DFT results

| crystal | case | functional | Ga-As Wiberg bond order (bond to the leaving group) | intrinsic atomic orbital charge on the central Ga [e] | intrinsic atomic orbital charge on the leaving As [e] |
|---|---|---|---|---|---|
| third intermediate in the aqueous oxidation of the Ga-As bond of Ga(OH)2(H2O)-AsH2 (a cluster model of GaAs) by HO2⁻ | 3 further explicit waters, etchant at 1 mol/L, multistep oxidation; at this point: with the bond whole and a new group other than water on the metal after the oxidant has split | ωB97M-V/SMD//B3LYP-D4 | 0.64 | 1.10 | 0.81 |